gas-phase ion-pair formation e⁻ + As(OEt)3 → As(OEt)2⁺ + OEt⁻ + e⁻ by B2GP-PLYP-D3(BJ)//ωB97X-D3(BJ) (remark: not checked against measurements) => thermodynamic energy threshold E<sub>thr</sub> at 0 K 8.39 eV
monoclinic HfO2 [P21/c], Cr on Hf's site, charge -1, spin 3/2, about C1 symmetry, nucleus: Hf with 7 O at 2.04 to 2.24 Å, 3.09 Å from the atom with the most spin by DD-PBE0 on HSE06 geometries => integrated spin magnetization in the atom's Voronoi volume 0.002 electrons
amorphous phase of In-Ga-Zn-O with 3:1:2 cation stoichiometry, O atom (bonded to 3 In and 1 Zn; 3.27 Å from the defect) at an O vacancy (charge +2; the missing O was bonded to 3 In and 1 Zn; nearest metals Zn at 1.9 Å, In at 2.3 Å, In at 2.4 Å, In at 2.6 Å and In at 3.4 Å) by LAK on r²SCAN geometries (remark: such values missed their lab check; a learned potential made the glass; includes a lasting rearrangement of the glass) => C_Q(¹⁷O) 0.70 MHz
free-standing ZrO<sub>2</sub> slab (parent phase: polar orthorhombic Pca21, orientation: (100), cation layers: 6), P ∥ c, 1 × (O → NH) per face, 26 Å² cell by r²SCAN+rVV10 (remark: not checked against measurements; sensitive to the arrangement of H; the k-mesh can miss a band edge) => depth of the bulk conduction band minimum below the mean vacuum level of the two faces 2.38 eV
Y2Rh3Ge [R-3m] by PBEsol + Boltzmann transport (remark: the same calculation in r2SCAN missed its lab check) => phonon-limited electrical resistivity along a at 673 K 89.4 μΩ cm, electron-phonon resistivity at 673 K along [001] 35.3 μΩ cm, directionally averaged electron-phonon resistivity at 673 K 59.1 μΩ cm
surface reaction OH_ad → H_ad + O_ad on the mixed Ru–Si termination of RuSi(110) (structure type CsCl) by optB88-vdW//rev-vdW-DF2 (remark: not checked against measurements) => reaction energy E<sub>rxn</sub>, non-interacting separate adsorbates 0.07 eV
CH<sub>2</sub>CHCH<sub>2</sub>* → CH<sub>2</sub>CHCH* + H* on Al/Ni-terminated NiAl(110) by harmonic transition-state theory on optB88-vdW//rev-vdW-DF2 (remark: the same calculation in rev-vdW-DF2 missed its lab check on barriers) => log10 of the rate constant of the forward reaction in s⁻¹ at 200 °C 3.6, log10 of the rate constant of the forward reaction in s⁻¹ at 300 °C 5.2, log10 of the rate constant of the forward reaction in s⁻¹ at 400 °C 6.2, log10 of the reverse rate coefficient in s⁻¹ per surface site at 300 °C, for unit coverages of the reacting species 6.8
decomposition of adsorbed Ti(HI)(NH)I<sub>3</sub> to adsorbed Ti(NH)I<sub>3</sub> and adsorbed HI on N/Ti-terminated TiN(100) by harmonic transition-state theory on optB88-vdW//rev-vdW-DF2 (remark: the same calculation in rev-vdW-DF2 missed its lab check on barriers; the barrier may be far too high, as the path may not begin at the reactant's lowest pose; only an estimate, as no saddle converged) => log10 of the rate constant of the forward reaction in s⁻¹ at 200 °C 3.3, log10 of the rate constant of the forward reaction in s⁻¹ at 300 °C 4.8, log10 of the rate constant of the forward reaction in s⁻¹ at 400 °C 5.8, log10 of the reverse rate coefficient in s⁻¹ per surface site at 300 °C, for unit coverages of the reacting species 3.5
Cl on O's site in amorphous In-Zn oxide (In:Zn = 5:1), charge +1, as a chloride ion, with Cl bonded to In at 2.57 Å, In at 2.58 Å by r²SCAN (remark: a learned potential made the glass) => wavenumber of the highest harmonic normal mode of the defect in a frozen host 270 cm-1, q<sub>Bader</sub> of that Cl -0.66 e
Sb-substituted polar orthorhombic ZrO<sub>2</sub> with Sb on 6.25% of cation sites and 1.56% of the O sites vacant to compensate it, fully relaxed, single Zr<sub>30</sub>Sb<sub>2</sub>O<sub>63</sub> SQS by r²SCAN+rVV10 (remark: not checked against measurements) => theoretical electronic band gap (counting any defect levels) 2.53 eV
HfBr<sub>3</sub> + Cl channel of gas-phase HfClBr<sub>3</sub> dissociation by CCSD(T)//ωB97X-D3(BJ) (remark: not checked against measurements) => bond dissociation energy D_0 5.19 eV
HfF<sub>4</sub> on clean Ru(0001), undissociated, 0.99 molecules/nm² by rev-vdW-DF2 => shortest bond length between an Hf atom of the adsorbate and an Ru atom of the surface 2.66 Å
amorphous In-Ga-Zn oxide (In:Ga:Zn = 2:1:2), O atom (bonded to 2 Ga and 1 Zn; 2.95 Å from the defect) at an O vacancy (charge 0; the missing O was bonded to 2 Ga and 1 Zn; nearest metals Ga at 1.4 Å, Ga at 1.7 Å, Zn at 2.0 Å, Zn at 3.0 Å and In at 3.2 Å) by HSE06 on r²SCAN geometries (remark: such values missed their lab check; a learned potential made the glass) => C_Q(¹⁷O) 4.10 MHz
titanium disilicide [Fddd, #70], interstitial boron (B<sub>i</sub>), B<sub>2</sub>H<sub>6</sub> and H<sub>2</sub> partial pressures of 1 bar each, compound formation neglected by r²SCAN (remark: not checked against measurements; beyond the dilute limit, so only a formal value) => log10 of the equilibrium concentration of dissolved B in atoms per host atom at 400 °C 0.9, log10 of the equilibrium concentration of dissolved B in atoms per host atom at 800 °C 2.6
diamond cubic silicon [Fd-3m, #227], indium–tin complex (In<sub>Si</sub>–Sn<sub>Si</sub>), 0 charge state, S = 1/2, near-C3v symmetry by HSE => N↑ − N↓ summed over all In atoms 0.15 electrons, N↑ − N↓ summed over all Si atoms 0.59 electrons, N↑ − N↓ summed over all Sn atoms 0.26 electrons
W [Im-3m], free-standing 3.02 nm thick (111) film, 33 atomic layers, 300 K, current along [1-21] by RPBE on rescaled r²SCAN geometries (remark: not checked against measurements) => Sharvin conductance per width G<sub>Sh</sub>/W at a Fermi-level offset of -0.2 eV 19.1 G₀/nm, Sharvin conductance per width G<sub>Sh</sub>/W at a Fermi-level offset of -0.1 eV 16.8 G₀/nm, Sharvin conductance per width G<sub>Sh</sub>/W at a Fermi-level offset of +0.1 eV 17.0 G₀/nm, Sharvin conductance per width G<sub>Sh</sub>/W at a Fermi-level offset of +0.2 eV 18.8 G₀/nm